triclinic SnRb₄O₄ in P-1, +3% uniaxial strain along [100], other dimensions held by DFT-PBE → ⟨dNN⟩ 2.381 Å, shortest Rb nearest-neighbour distance 2.818 Å, maximum first-shell bond length around rubidium 3.318 Å